Relaxed structures from a DFT study of these cases:
- an O vacancy with added S near the interface of amorphous HfO2 on amorphous SiO2
- an O vacancy near the interface of amorphous HfO2 on amorphous SiO2

They can include metastable forms and reference structures, such as a clean host or a free molecule. Learned potentials proposed many of the starting structures, and made any amorphous part.

A periodic cell (Hf40O149SSi35, charge +3, net moment 1 μB), relaxed in HSE06:
225
Lattice="11 0 0 0 11 0 0 0 24.3671" pbc="T T T"
Si 8.025 2.349 0.238
O 7.113 3.742 0.262
Hf 3.29 10.698 0.258
O 0.797 8.659 0.404
O 1.269 3.225 0.549
O 7.04 1.23 0.944
Hf 4.409 7.58 0.888
O 9.357 2.801 1.084
Hf 10.745 4.64 1.063
O 8.901 5.767 1.124
O 6.333 8.002 1.23
Hf 10.819 10.237 1.223
O 1.611 0.21 1.369
O 9.088 8.675 1.365
Hf 7.313 10.024 1.47
O 3.98 0.812 1.903
O 3.401 9.184 1.925
O 9.119 0.146 1.957
Hf 2.271 2.101 2.071
O 0.651 5.935 2.303
O 4.209 3.284 2.451
O 3.514 6.642 2.467
Hf 5.708 1.876 2.583
Hf 7.899 4.869 2.612
O 0.266 9.032 2.919
O 5.888 10.718 2.878
O 0.289 1.613 3.047
O 7.447 2.925 2.97
Hf 9.311 1.871 3.101
O 9.801 4.173 3.146
Hf 1.768 7.623 3.217
O 7.693 9.168 3.31
O 1.7 3.608 3.374
O 6.015 5.33 3.393
Hf 9.434 8.213 3.412
Hf 3.744 10.422 3.51
Hf 3.979 4.966 3.612
O 8.31 6.474 3.853
O 2.718 1.101 4.083
Hf 0.343 5.036 4.284
O 8.323 0.569 4.403
O 5.528 1.597 4.531
O 10.984 7.111 4.515
O 2.802 8.762 4.513
O 2.227 5.978 4.585
Hf 6.769 10.134 4.802
Hf 1.115 2.063 4.951
Hf 6.697 6.238 5.202
O 4.766 10.167 5.178
O 9.929 2.406 5.252
O 3.821 3.806 5.319
O 6.257 8.215 5.389
O 9.334 8.932 5.356
O 4.647 6.222 5.473
O 0.273 0.233 5.574
O 1.203 3.915 5.808
O 7.409 4.449 5.795
Hf 4.353 1.978 6.042
O 10.104 5.323 6.006
Hf 4.288 8.332 6.138
Hf 9.259 0.491 6.169
Hf 10.038 7.361 6.36
Hf 2.741 5.172 6.51
Hf 8.986 3.726 6.602
O 2.323 1.583 6.677
O 7.404 10.713 6.683
O 8.083 6.842 6.955
Hf 1.101 10.244 7.063
O 0.625 8.235 7.245
O 2.959 9.682 7.201
O 4.83 0.485 7.388
O 8.476 1.902 7.436
O 5.683 2.763 7.381
O 3.239 6.979 7.392
O 10.126 10.458 7.787
O 1.197 5.62 7.947
O 5.179 8.674 7.939
O 3.284 3.805 8.003
Hf 6.665 0.987 8.117
O 0.072 3.031 8.18
Hf 1.891 2.313 8.559
O 8.794 4.349 8.584
O 1.427 0.284 8.833
O 5.875 5.565 8.843
Hf 7.845 6.215 8.799
Hf 1.866 7.392 8.846
Hf 3.906 10.483 8.905
Hf 5.039 3.739 9.078
Hf 10.877 4.734 9.247
O 9.805 6.641 9.234
O 3.701 1.642 9.531
Hf 4.985 7.491 9.499
O 8.303 0.369 9.643
O 3.266 8.662 9.636
O 5.864 10.712 9.556
O 6.614 2.562 9.708
O 7.09 7.831 9.708
Hf 10.371 10.616 9.724
O 0.621 8.902 9.823
O 3.469 6.17 9.994
Hf 8.55 2.392 10.288
O 1.463 3.607 10.368
O 0.994 6.218 10.498
O 10.482 1.355 10.67
Hf 7.231 9.709 10.655
O 9.261 9.243 10.782
O 9.88 3.858 10.887
Hf 10.534 7.667 10.912
O 4.133 3.768 11.001
O 7.609 5.619 11.22
O 5.26 8.595 11.255
O 3.76 10.74 11.292
Hf 2.642 5.155 11.444
Hf 4.034 1.77 11.565
Hf 0.251 2.778 11.939
S 8.812 6.013 12.053
O 8.113 2.192 12.159
Si 4.194 9.444 12.171
O 7.295 10.743 12.264
O 2.235 1.944 12.435
O 5.588 1.71 12.703
O 0.105 7.54 12.748
O 2.932 8.72 12.911
Si 7.101 1.184 12.957
O 0.794 4.382 13.098
O 3.402 5.92 13.085
O 7.21 8.155 13.183
O 5.117 9.883 13.443
O 0.092 1.802 13.666
O 1.651 10.729 13.734
Si 1.598 1.304 13.868
Si 8.194 7.119 13.895
Si 6.041 8.794 14.184
O 9.423 4.23 14.327
Si 10.995 7.502 14.349
Si 2.256 9.348 14.273
O 5.182 7.452 14.448
O 7.436 1.029 14.526
Si 4.246 6.109 14.454
Si 0.043 4.538 14.565
O 9.422 7.843 14.612
O 5.033 4.694 14.652
O 7.544 5.984 14.794
O 1.038 8.543 14.934
O 2.562 1.873 14.985
O 0.286 6.071 14.97
O 6.952 9.523 15.306
Si 8.277 4.662 15.423
O 3.297 9.569 15.465
Si 7.621 10.975 15.733
O 0.511 3.685 15.821
O 3.398 6.305 15.829
O 7.076 3.682 15.858
Si 5.462 3.883 16.002
O 4.763 2.434 16.168
O 9.171 10.988 16.222
Si 3.253 1.948 16.453
O 9.169 5.079 16.674
O 0.273 1.369 16.987
Si 3.364 9.973 17.031
O 6.846 0.389 17.079
O 3.053 0.536 17.173
Si 0.792 2.904 17.203
O 4.942 4.749 17.275
Si 4.123 6.155 17.285
O 2.4 2.974 17.36
Si 9.915 0.652 17.513
O 5.246 7.292 17.522
O 4.855 9.819 17.511
O 2.462 9.009 17.934
O 7.575 6.494 18.142
Si 6.189 10.374 18.138
Si 8.904 5.644 18.156
O 9.091 1.835 18.294
O 3.026 6.416 18.437
O 0.094 3.468 18.55
O 10.146 6.578 18.535
O 7.035 9.025 18.459
Si 6.448 7.517 18.576
O 10.199 10.516 18.623
O 8.692 4.363 19.104
Si 2.602 7.862 19.071
Si 9.65 3.074 19.191
O 5.946 0.193 19.491
O 1.167 7.739 19.72
Si 10.667 7.255 19.891
O 5.987 7.17 20.091
O 3.656 8.312 20.232
Si 9.813 10.164 20.156
O 9.802 8.56 20.312
O 8.357 10.732 20.555
Si 6.939 0.481 20.711
O 7.144 2.068 20.847
O 9.663 2.725 20.786
O 10.576 6.117 21.049
Si 4.771 7.511 21.097
O 10.915 10.858 21.134
Si 8.319 2.779 21.687
O 4.062 6.183 21.687
O 6.195 10.96 22.043
O 7.855 4.261 22.128
O 5.413 8.435 22.295
O 1.183 7.471 22.496
Si 0.484 0.312 22.56
O 1.073 1.838 22.551
Si 10.828 6.534 22.585
O 2.686 4.052 22.786
O 5.27 4.145 22.806
Si 3.951 5.093 22.888
O 1.789 10.267 22.908
Si 6.099 9.711 23.018
O 8.465 1.975 23.103
O 9.583 7.409 23.079
Si 6.74 4.611 23.247
Si 1.667 8.649 23.44
Si 2.037 2.75 23.489
O 0.016 5.317 23.632
O 6.804 6.156 23.599
O 7.523 9.362 23.735
O 10.503 0.031 23.784
O 3.229 8.608 23.867
O 3.11 1.726 24.155
O 3.969 5.92 24.274
Hf 8.143 7.412 24.344
O 5.264 10.189 24.349

A periodic cell (Hf40O149SSi35, charge +2), relaxed in HSE06:
225
Lattice="11 0 0 0 11 0 0 0 24.3671" pbc="T T T"
Hf 8.083 7.314 0.135
Si 8.069 2.31 0.211
O 7.06 3.6 0.159
Hf 3.272 10.671 0.266
O 0.84 8.592 0.485
O 1.229 3.237 0.574
O 7.112 1.153 0.917
Hf 4.397 7.553 0.9
O 9.386 2.768 1.084
Hf 10.659 4.628 1.141
Hf 10.826 10.177 1.244
O 8.783 5.684 1.317
O 6.314 7.998 1.29
O 1.584 0.196 1.392
O 9.093 8.641 1.452
Hf 7.366 10.012 1.507
O 3.98 0.794 1.882
O 3.405 9.181 1.913
O 9.188 0.139 2.009
Hf 2.288 2.109 2.063
O 4.258 3.253 2.368
O 0.607 5.953 2.355
Hf 5.744 1.847 2.521
O 3.472 6.634 2.452
O 5.89 10.715 2.85
O 7.469 2.882 2.916
Hf 7.874 4.865 2.974
O 0.283 9.055 2.99
O 0.353 1.721 3.081
Hf 9.357 1.883 3.114
O 9.859 4.134 3.233
Hf 1.762 7.625 3.233
O 1.881 3.715 3.335
O 5.936 5.394 3.433
O 7.734 9.254 3.389
Hf 3.891 4.884 3.525
Hf 3.733 10.433 3.502
Hf 9.455 8.271 3.551
O 8.306 6.613 3.984
O 2.737 1.13 4.052
Hf 0.389 5.065 4.335
O 8.354 0.613 4.431
O 5.588 1.597 4.493
O 2.825 8.771 4.504
O 2.267 6.021 4.609
O 10.988 7.109 4.612
Hf 6.742 10.243 4.813
Hf 1.165 2.07 4.996
O 4.741 10.241 5.181
O 9.986 2.404 5.29
O 3.932 3.876 5.302
O 7.589 4.428 5.276
Hf 6.649 6.334 5.301
O 6.233 8.297 5.354
O 9.377 8.937 5.511
O 0.326 0.248 5.625
O 4.658 6.301 5.668
O 1.301 3.935 5.784
Hf 4.44 2.037 6.028
O 10.152 5.284 6.082
Hf 9.289 0.492 6.199
Hf 4.274 8.405 6.159
Hf 8.929 3.731 6.504
Hf 2.845 5.248 6.527
Hf 9.996 7.299 6.499
O 2.436 1.66 6.647
O 7.418 10.728 6.696
O 7.961 6.677 6.95
O 2.971 9.76 7.147
Hf 1.085 10.193 7.105
O 0.65 8.206 7.261
O 4.872 0.56 7.39
O 8.479 1.919 7.402
O 5.788 2.833 7.352
O 3.308 7.04 7.523
O 10.136 10.493 7.835
O 1.267 5.62 7.913
O 5.171 8.812 7.936
O 3.349 3.84 7.983
Hf 6.7 1.006 8.14
O 0.137 2.991 8.122
Hf 1.956 2.327 8.533
O 8.802 4.337 8.486
O 1.526 0.301 8.819
O 5.81 5.591 8.804
Hf 7.808 6.158 8.931
Hf 1.834 7.383 8.908
Hf 3.903 10.526 8.881
O 9.829 6.701 8.982
Hf 5.058 3.743 9.09
Hf 10.871 4.705 9.123
Hf 4.928 7.527 9.421
O 3.775 1.704 9.522
O 3.217 8.733 9.602
O 5.861 10.755 9.583
O 8.299 0.394 9.658
O 6.617 2.564 9.728
O 7.036 7.857 9.66
O 0.569 8.899 9.817
Hf 10.335 10.601 9.775
O 3.413 6.259 10.074
O 1.507 3.588 10.329
Hf 8.538 2.399 10.354
O 0.911 6.163 10.44
O 10.476 1.312 10.737
Hf 7.173 9.691 10.686
O 9.948 3.803 10.772
O 9.207 9.235 10.781
O 7.675 5.412 10.943
Hf 10.444 7.616 10.873
O 4.143 3.818 11.007
O 5.202 8.618 11.207
O 3.749 10.784 11.299
Hf 2.605 5.161 11.46
Hf 4.078 1.807 11.558
Hf 0.299 2.777 11.897
S 8.854 5.906 11.913
O 8.123 2.213 12.222
Si 4.156 9.462 12.151
O 7.276 10.77 12.273
O 2.279 1.98 12.413
O 0.231 7.525 12.622
O 5.594 1.741 12.746
O 2.895 8.73 12.886
Si 7.101 1.196 12.992
O 0.805 4.384 13.072
O 3.369 5.902 13.112
O 7.122 8.148 13.054
O 5.083 9.854 13.439
O 0.151 1.81 13.647
Si 8.164 7.058 13.608
O 1.82 10.805 13.833
Si 1.669 1.373 13.867
Si 6.029 8.754 14.145
Si 10.968 7.514 14.204
O 9.379 7.826 14.327
Si 2.253 9.333 14.274
O 9.454 4.149 14.369
O 5.181 7.415 14.449
Si 0.048 4.551 14.542
Si 4.229 6.085 14.466
O 7.433 1.013 14.557
O 7.553 5.957 14.597
O 5.006 4.668 14.677
O 0.933 8.612 14.836
O 2.614 2.043 14.949
O 0.25 6.107 14.889
O 6.95 9.479 15.264
Si 8.278 4.706 15.356
O 3.28 9.374 15.506
Si 7.605 10.921 15.73
O 0.582 3.765 15.825
O 3.385 6.292 15.846
O 7.089 3.736 15.869
Si 5.474 3.889 16.03
O 4.796 2.43 16.234
O 9.151 10.926 16.236
Si 3.267 1.958 16.433
O 9.13 5.234 16.6
O 0.242 1.394 16.909
O 2.999 0.49 17.004
Si 3.318 9.922 17.027
O 6.806 0.337 17.061
Si 0.799 2.911 17.172
O 4.945 4.76 17.299
Si 4.12 6.163 17.294
O 2.401 2.92 17.397
Si 9.921 0.638 17.482
O 5.244 7.303 17.514
O 4.782 9.832 17.601
O 2.397 9.022 17.986
Si 8.891 5.666 18.124
O 7.574 6.527 18.204
Si 6.149 10.375 18.163
O 9.081 1.805 18.266
O 0.078 3.46 18.512
O 3.033 6.433 18.454
O 6.991 9.031 18.502
O 10.153 6.543 18.569
Si 6.417 7.52 18.601
O 10.269 10.531 18.61
O 8.658 4.334 18.995
Si 9.63 3.065 19.138
Si 2.578 7.86 19.106
O 5.947 0.224 19.504
O 1.164 7.666 19.784
Si 10.644 7.228 19.93
O 5.928 7.144 20.099
Si 9.845 10.168 20.131
O 3.629 8.331 20.264
O 9.806 8.567 20.294
O 8.389 10.749 20.494
Si 6.967 0.468 20.713
O 9.66 2.751 20.736
O 7.153 2.053 20.878
O 10.477 6.126 21.112
Si 4.734 7.505 21.122
O 10.929 10.845 21.14
Si 8.345 2.78 21.679
O 3.991 6.192 21.707
O 6.274 10.895 22.045
O 7.843 4.254 22.101
O 5.418 8.4 22.315
O 1.094 7.448 22.549
Si 0.458 0.272 22.59
O 1.024 1.807 22.598
O 5.235 4.145 22.744
Si 10.723 6.53 22.655
O 2.642 4.039 22.8
Si 3.915 5.078 22.891
O 1.762 10.225 22.948
Si 6.117 9.67 23.044
O 8.57 1.968 23.079
Si 6.713 4.556 23.227
O 9.493 7.401 23.183
Si 1.983 2.747 23.522
Si 1.651 8.6 23.482
O 10.898 5.305 23.697
O 6.785 6.087 23.651
O 7.51 9.301 23.81
O 10.47 10.938 23.793
O 3.222 8.558 23.86
O 3.063 1.725 24.184
O 3.959 5.882 24.288
O 5.226 10.189 24.313

A periodic cell (Hf40O149SSi35, charge +2), relaxed in HSE06:
225
Lattice="11 0 0 0 11 0 0 0 24.3671" pbc="T T T"
Hf 8.072 7.31 0.133
Si 8.066 2.292 0.2
O 7.064 3.59 0.16
Hf 3.268 10.655 0.267
O 0.833 8.57 0.492
O 1.214 3.224 0.571
O 7.112 1.137 0.914
Hf 4.388 7.537 0.901
O 9.383 2.749 1.072
Hf 10.652 4.619 1.126
Hf 10.821 10.159 1.248
O 8.777 5.671 1.29
O 6.303 7.996 1.292
O 1.571 0.181 1.381
O 9.081 8.621 1.466
Hf 7.367 10.004 1.527
O 3.985 0.773 1.875
O 3.41 9.175 1.911
O 9.186 0.124 2.015
Hf 2.287 2.087 2.057
O 0.593 5.944 2.348
O 4.255 3.23 2.356
O 3.456 6.624 2.449
Hf 5.741 1.833 2.535
O 7.466 2.866 2.909
Hf 7.857 4.852 2.934
O 5.898 10.713 2.877
O 0.273 9.045 3
O 0.35 1.728 3.073
Hf 9.358 1.875 3.108
O 9.843 4.13 3.212
Hf 1.755 7.618 3.235
O 1.896 3.715 3.318
O 5.916 5.385 3.396
O 7.732 9.25 3.414
Hf 3.859 4.859 3.503
Hf 3.75 10.422 3.509
Hf 9.447 8.258 3.567
O 8.286 6.598 3.949
O 2.713 1.098 4.013
Hf 0.368 5.054 4.321
O 8.357 0.601 4.435
O 5.569 1.611 4.513
O 2.846 8.752 4.494
O 2.246 6.014 4.598
O 10.976 7.096 4.62
Hf 6.76 10.233 4.862
Hf 1.178 2.058 4.994
O 7.556 4.419 5.229
Hf 6.613 6.316 5.247
O 4.757 10.236 5.199
O 9.993 2.42 5.273
O 3.937 3.88 5.299
O 6.243 8.284 5.372
O 9.357 8.906 5.545
O 0.343 0.244 5.622
O 4.629 6.307 5.642
O 1.291 3.937 5.762
Hf 4.472 2.063 6.081
O 10.134 5.275 6.08
Hf 9.301 0.511 6.196
Hf 4.282 8.395 6.16
Hf 8.889 3.737 6.462
Hf 2.821 5.248 6.501
Hf 9.996 7.278 6.524
O 2.473 1.676 6.617
O 7.448 10.712 6.756
O 7.906 6.615 6.93
O 3.001 9.734 7.111
Hf 1.109 10.195 7.119
O 8.376 1.955 7.25
O 0.648 8.216 7.252
O 5.781 2.861 7.423
O 4.932 0.561 7.451
O 3.321 7.011 7.56
O 3.281 3.825 7.947
O 1.228 5.636 7.88
O 10.206 10.652 7.871
O 5.171 8.79 7.964
O 0.161 2.957 8.108
Hf 6.757 1.04 8.213
O 8.76 4.291 8.514
Hf 1.967 2.275 8.556
O 1.788 0.251 8.743
O 5.755 5.571 8.764
Hf 7.756 6.116 8.864
O 9.771 6.711 8.873
Hf 1.79 7.384 8.908
Hf 3.91 10.506 8.866
Hf 4.917 3.771 9.113
Hf 10.893 4.662 9.096
Hf 4.845 7.456 9.388
O 3.799 1.748 9.545
O 3.166 8.726 9.589
O 6.036 10.663 9.648
O 8.52 0.978 9.691
O 6.944 7.688 9.79
O 0.461 8.945 9.769
Hf 10.18 10.725 9.836
O 6.376 2.586 9.864
O 3.331 6.222 10.076
O 1.532 3.615 10.302
O 0.823 6.193 10.411
Hf 8.25 2.818 10.504
Hf 10.337 7.664 10.736
O 9.01 9.256 10.656
O 10.032 3.699 10.754
O 0.132 1.015 10.883
O 7.708 5.105 10.916
Hf 6.975 9.461 10.936
O 4.109 3.856 11.081
O 5.055 8.506 11.249
O 3.792 10.785 11.295
Hf 2.54 5.151 11.525
Hf 4.146 1.831 11.571
S 8.845 5.847 11.825
Hf 0.363 2.682 11.873
Si 4.063 9.445 12.166
O 7.386 10.796 12.283
O 8.164 2.284 12.356
O 2.386 2.034 12.484
O 0.035 7.6 12.533
O 5.644 1.713 12.783
O 2.791 8.762 12.903
Si 7.159 1.194 13.038
O 0.886 4.404 13.019
O 7.065 8.114 12.997
O 3.379 5.923 13.147
O 5.071 9.805 13.416
Si 8.096 6.975 13.531
O 0.232 1.928 13.729
Si 1.742 1.45 13.922
O 1.832 10.877 13.894
Si 10.876 7.53 14.127
Si 6.009 8.728 14.167
O 9.272 7.737 14.308
Si 2.149 9.372 14.29
O 9.502 4.156 14.352
Si 0.106 4.557 14.489
O 7.486 5.84 14.466
Si 4.223 6.059 14.511
O 5.199 7.387 14.513
O 7.458 0.991 14.604
O 4.989 4.633 14.726
O 0.278 6.136 14.775
O 0.782 8.679 14.76
O 2.696 2.084 15.014
O 6.981 9.453 15.234
Si 8.292 4.687 15.313
O 3.17 9.334 15.523
Si 7.664 10.879 15.742
O 0.64 3.843 15.824
O 7.119 3.724 15.881
O 3.386 6.272 15.892
Si 5.503 3.873 16.077
O 9.222 10.887 16.21
O 4.846 2.411 16.341
Si 3.305 1.959 16.507
O 9.102 5.335 16.528
O 0.264 1.433 16.867
O 3.001 0.483 17.048
Si 3.323 9.913 17.025
O 6.911 0.282 17.098
Si 0.822 2.949 17.156
O 4.98 4.762 17.338
Si 4.117 6.141 17.341
O 2.417 2.932 17.442
O 4.843 9.839 17.438
Si 9.965 0.644 17.451
O 5.214 7.301 17.584
O 2.461 9.021 18.038
Si 8.89 5.687 18.079
O 9.101 1.803 18.22
O 7.573 6.54 18.212
Si 6.151 10.352 18.156
O 0.076 3.479 18.49
O 3.018 6.401 18.494
O 10.161 6.541 18.546
O 6.951 9.011 18.576
O 10.322 10.556 18.595
Si 6.403 7.493 18.657
O 8.649 4.329 18.905
Si 9.623 3.069 19.096
Si 2.591 7.84 19.141
O 5.897 0.219 19.48
O 1.159 7.676 19.789
Si 10.636 7.234 19.911
Si 9.844 10.179 20.1
O 5.937 7.085 20.15
O 9.792 8.576 20.25
O 3.646 8.302 20.297
O 8.378 10.767 20.414
Si 6.945 0.455 20.676
O 9.622 2.764 20.696
O 7.122 2.039 20.862
O 10.456 6.137 21.095
O 10.902 10.839 21.144
Si 4.74 7.47 21.163
Si 8.317 2.772 21.656
O 3.975 6.167 21.733
O 6.286 10.848 22.007
O 7.814 4.244 22.085
O 5.423 8.367 22.351
O 1.079 7.438 22.546
Si 0.439 0.253 22.595
O 1.006 1.787 22.601
Si 10.706 6.525 22.643
O 2.626 4.016 22.802
O 5.222 4.12 22.763
Si 3.9 5.049 22.912
O 1.744 10.205 22.947
Si 6.12 9.659 23.046
O 8.555 1.963 23.058
Si 6.702 4.543 23.23
O 9.478 7.396 23.175
Si 1.965 2.727 23.524
Si 1.639 8.583 23.485
O 10.883 5.293 23.677
O 6.772 6.074 23.656
O 7.509 9.302 23.823
O 10.45 10.916 23.797
O 3.211 8.539 23.861
O 3.048 1.71 24.188
O 3.944 5.853 24.308
O 5.217 10.199 24.291

A periodic cell (Hf40O149SSi35, charge +1, net moment 1 μB), relaxed in HSE06:
225
Lattice="11 0 0 0 11 0 0 0 24.3671" pbc="T T T"
O 7.029 3.686 0.098
Hf 8.072 7.354 0.135
Si 7.986 2.37 0.206
Hf 3.344 10.768 0.21
O 1.238 3.268 0.548
O 0.82 8.754 0.531
Hf 4.37 7.616 0.881
O 7.024 1.256 0.953
O 9.315 2.808 1.074
Hf 10.638 4.612 1.135
O 6.285 8.009 1.229
O 1.679 0.268 1.269
Hf 10.855 10.405 1.349
O 9.05 8.713 1.398
O 8.767 5.81 1.45
Hf 7.28 10.07 1.473
O 4.016 0.891 1.857
O 3.45 9.27 1.87
O 9.042 0.142 1.958
Hf 2.27 2.11 2.044
O 0.682 5.874 2.279
O 3.478 6.703 2.449
O 4.196 3.375 2.509
Hf 5.678 1.947 2.681
O 0.195 1.409 2.901
O 5.842 10.783 2.917
O 7.402 3.007 2.963
O 0.238 9.127 2.968
Hf 9.268 1.873 3.078
Hf 7.94 4.954 3.145
O 9.849 4.123 3.212
Hf 1.674 7.635 3.192
O 7.58 9.165 3.307
O 1.551 3.469 3.383
Hf 9.371 8.301 3.396
Hf 3.736 10.455 3.482
Hf 4.045 5.09 3.645
O 6.019 5.511 3.573
O 2.58 1.025 3.903
O 8.205 0.596 4.35
Hf 0.424 4.996 4.297
O 8.366 6.671 4.265
O 10.958 7.112 4.394
O 2.776 8.754 4.46
O 5.402 1.67 4.624
O 2.236 5.976 4.569
Hf 6.678 10.138 4.824
Hf 1.14 1.979 4.952
O 10.019 2.313 5.146
O 4.684 10.182 5.208
O 3.92 3.882 5.303
O 9.333 9.085 5.304
O 7.668 4.434 5.395
O 6.173 8.208 5.416
O 4.542 6.289 5.529
Hf 6.603 6.261 5.569
O 0.307 0.168 5.652
O 1.301 3.874 5.796
O 10.209 5.299 5.988
Hf 9.226 0.344 6.06
Hf 4.165 8.363 6.107
Hf 9.878 7.306 6.192
Hf 4.472 2.186 6.308
Hf 9.103 3.622 6.505
Hf 2.787 5.14 6.545
O 2.447 1.625 6.592
O 7.332 10.654 6.676
O 8.072 6.794 7.006
O 8.409 1.839 7.144
O 0.484 8.05 7.146
Hf 0.86 10.095 7.189
O 3.191 7 7.404
O 2.796 9.672 7.361
O 4.911 0.547 7.521
O 5.934 2.869 7.569
O 9.849 10.301 7.742
O 3.443 3.679 7.915
O 5.114 8.714 7.894
O 0.05 3.04 8.001
O 1.283 5.518 8.012
O 5.826 5.769 8.11
Hf 6.794 0.968 8.193
O 8.867 4.293 8.397
Hf 1.861 2.239 8.466
O 0.911 0.45 8.668
Hf 1.746 7.411 8.745
Hf 7.794 6.001 8.86
Hf 4.051 10.323 8.923
Hf 5.137 3.983 9.204
Hf 10.849 4.628 9.193
O 9.779 6.502 9.302
Hf 4.955 7.353 9.346
O 3.346 1.264 9.484
O 8.444 1.071 9.628
O 0.485 8.937 9.616
O 6.139 10.414 9.565
O 3.24 8.466 9.667
Hf 10.117 10.799 9.707
O 3.807 5.793 9.921
O 6.998 7.526 9.881
O 5.981 2.168 10.028
O 6.927 4.558 10.116
O 1.41 3.563 10.267
O 1.107 6.306 10.479
Hf 7.975 2.84 10.577
O 9.089 9.235 10.654
O 9.845 3.658 10.829
Hf 10.494 7.715 10.829
O 4.019 3.634 10.975
Hf 7.07 9.362 10.972
O 10.844 0.905 11.108
O 3.908 10.574 11.218
O 5.178 8.337 11.305
Hf 4.191 1.665 11.367
Hf 2.615 5.062 11.404
Hf 0.295 2.617 11.865
S 8.763 6.009 12.074
Si 4.183 9.305 12.17
O 7.342 10.854 12.186
O 2.372 1.927 12.334
O 7.862 2.393 12.441
O 0.205 7.862 12.626
O 5.431 1.553 12.873
O 0.893 4.383 12.967
O 3.446 5.851 13.017
O 2.923 8.694 12.977
Si 6.984 1.164 13.053
O 7.277 8.219 13.133
O 5.176 9.778 13.397
O 0.3 1.899 13.737
Si 1.831 1.441 13.826
Si 8.319 7.159 13.804
O 1.993 10.869 13.94
Si 0.068 7.65 14.206
Si 6.066 8.713 14.198
O 9.514 4.317 14.285
Si 0.158 4.603 14.43
Si 4.278 6.03 14.382
O 5.258 7.343 14.37
Si 2.356 9.381 14.351
O 9.499 7.95 14.532
O 7.386 0.91 14.594
O 5.083 4.639 14.632
O 0.381 6.173 14.718
O 7.651 6.102 14.798
O 2.752 2.172 14.902
O 1.045 8.671 14.942
Si 8.373 4.758 15.386
O 6.936 9.411 15.367
O 3.436 9.368 15.549
O 7.175 3.77 15.845
O 0.612 3.854 15.778
O 3.433 6.28 15.755
Si 7.59 10.879 15.795
Si 5.554 3.912 16.012
O 4.873 2.469 16.295
O 9.133 10.928 16.299
Si 3.325 2.021 16.402
O 9.256 5.173 16.65
O 3.038 0.535 16.932
O 0.227 1.46 16.869
O 6.764 0.327 17.096
Si 0.811 2.973 17.116
Si 3.341 9.97 17.051
Si 4.165 6.212 17.209
O 5.015 4.825 17.251
O 2.414 2.956 17.359
O 5.288 7.357 17.425
Si 9.937 0.692 17.493
O 4.731 9.859 17.779
O 2.342 9.084 17.951
Si 8.935 5.692 18.137
O 7.602 6.542 18.122
Si 6.142 10.387 18.232
O 9.094 1.859 18.275
O 3.064 6.504 18.352
O 0.097 3.509 18.475
Si 6.44 7.528 18.549
O 7.008 9.046 18.514
O 10.164 6.608 18.588
O 10.322 10.613 18.637
O 8.693 4.388 19.044
Si 2.593 7.907 19.047
Si 9.666 3.111 19.147
O 5.964 0.253 19.556
O 1.218 7.657 19.783
Si 10.686 7.274 19.948
O 5.925 7.129 20.033
O 3.665 8.388 20.175
Si 9.881 10.231 20.151
O 9.876 8.629 20.302
O 8.404 10.772 20.493
Si 7.005 0.525 20.736
O 9.703 2.788 20.745
O 7.2 2.11 20.836
O 10.512 6.177 21.128
Si 4.747 7.56 21.058
O 10.922 10.924 21.178
Si 8.371 2.833 21.675
O 3.972 6.279 21.666
O 7.862 4.312 22.056
O 6.313 10.992 22.082
O 5.432 8.493 22.217
Si 0.468 0.359 22.622
O 1.046 1.887 22.572
O 1.076 7.514 22.623
O 5.236 4.233 22.654
Si 10.714 6.584 22.681
O 2.636 4.125 22.768
Si 3.915 5.157 22.847
O 1.764 10.303 22.934
Si 6.151 9.71 23.012
O 8.524 2.014 23.078
Si 6.713 4.626 23.162
O 9.474 7.449 23.17
Si 2.015 2.817 23.494
Si 1.622 8.703 23.527
O 6.801 6.157 23.57
O 10.838 5.335 23.703
O 10.496 0.074 23.847
O 3.213 8.641 23.841
O 7.527 9.324 23.771
O 3.132 1.808 24.103
O 3.966 5.949 24.246
O 5.293 10.208 24.317
